Task: estimate the LDA+SOC result for HfAuAl(11-20) surface in P-6m2, hexagonal (4.4 Å slab).
Answer: WF 4.64 eV

Q: What does HSE06 give for a (100) film of TiNb2Ga2 (about 14 Å thick (on the ordered crystal's own axes), with Al for the outermost Ga) (remark: doubtful)?
A: The WF is 4.04 eV.

Q: What does vdW-DF2 give for the (10-10) surface of YCuZn in P-62m (18.3 Å film)?
A: The WF is 3.61 eV.

Task: estimate the PBEsol result for a (100)-cut slab of ZrTiAs (thickness ≈ 8 Å, V substituted for the outermost Ti).
Answer: WF 3.96 eV

Q: What does LDA give for ScPd₂AgGa₂(11-20) surface in P-3m1, trigonal (8.8 Å slab)?
A: The WF is 4.43 eV.

Q: What does r2SCAN give for the (100) surface of La3Zn2Ga in Cmmm (7.8 Å film)?
A: The WF is 3.09 eV.

Q: What does r2SCAN give for Sc₄SbTe₃(100) surface in I4/mmm, tetragonal (14.5 Å slab)?
A: The WF is 3.36 eV.

Q: What does PBEsol give for a (110)-cut slab of Sc₄PdIn₃ (film thickness ~9 Å, plane indexed on the ordered lattice, Ga replacing the outermost In atoms)?
A: The WF is 3.63 eV.

Q: What does optB86b-vdW give for Sn₂HgBi₂(001) surface in P-1, triclinic (5.7 Å slab)?
A: The WF is 4.38 eV.

Q: What does r2SCAN give for Hf₂Zr₂VN₅(110) surface in C2/m, monoclinic (11.9 Å slab) (remark: doubtful)?
A: The WF is 3.81 eV.

Task: estimate the HSE06 result for the (100) surface of Ag4Cu in C2/m (9.4 Å film) (remark: doubtful: the k-mesh, or the interpolation on it, may be too coarse).
Answer: WF 4.05 eV

Task: estimate the PBEsol result for a (100)-cut slab of MgNi₂Si₂ (film thickness ~11 Å, plane indexed on the ordered lattice, In replacing the outermost Mg atoms).
Answer: WF 4.78 eV

Task: estimate the rev-vdW-DF2 result for a (110)-cut slab of Ti₅In₄ (thickness ≈ 7 Å, Pb substituted for the outermost In).
Answer: WF 4.35 eV

Q: What does PBEsol give for a (010)-cut slab of Sc₂PtPdGa₄ (film thickness ~8 Å, plane indexed on the ordered lattice, Sn replacing the outermost Ga atoms)?
A: The WF is 4.12 eV.

Task: estimate the HSE06 result for SrPt₄Ga₂(001) surface in P4₂/mnm, tetragonal (10.0 Å slab).
Answer: WF 4.14 eV

Q: What does HSE06 give for Fe₃Pd₅(110) surface in P4/mmm, tetragonal (9.6 Å slab)?
A: The WF is 4.49 eV.

Q: What does PBEsol give for a (111)-cut slab of Ag₃ZnIn₈ (thickness ≈ 11 Å, Al substituted for the outermost In)?
A: The WF is 4.23 eV.

Task: estimate the r2SCAN result for Ca₆Pd₅Ag(010) surface in Cmmm, orthorhombic (22.3 Å slab).
Answer: WF 2.87 eV

Task: estimate the MVS result for TiVGe(001) surface in P4/nmm, tetragonal (21.0 Å slab).
Answer: WF 3.20 eV

Q: What does optB88-vdW give for the (110) surface of MgZrPdCu in F-43m (13.6 Å film)?
A: The WF is 3.95 eV.

Task: estimate the r2SCAN result for the (100) surface of V7Ge in I4/mmm (6.3 Å film).
Answer: WF 4.65 eV

Task: estimate the PBEsol+D3(BJ) result for a (010)-cut slab of Ga₃PAs₂ (thickness ≈ 10 Å, indexed as {10-10} in the underlying hexagonal cell, Bi substituted for the outermost As) (remark: doubtful).
Answer: WF 3.41 eV

Q: What does r2SCAN give for the (100) surface of Y2Sb in P4/nmm (6.6 Å film)?
A: The WF is 3.19 eV.

Task: estimate the r²SCAN+SOC result for the (100) surface of Ta2Ni3 in P4/nmm (9.4 Å film).
Answer: WF 4.24 eV